First-principles data

a manganese adatom on silver (110) was studied in r2SCAN+rVV10, where its shortest interatomic distance to Ag at the top of the lowest hopping barrier equals 2.58 Å, its height above the topmost atom of the clean surface at the saddle point of the lowest-barrier hop equals 1.16 Å, its Bader charge at the saddle point for the most favorable hop equals 0.62 e and its size of the adatom's Hirshfeld spin moment at the activated state of the easiest hop equals 4.90 μB.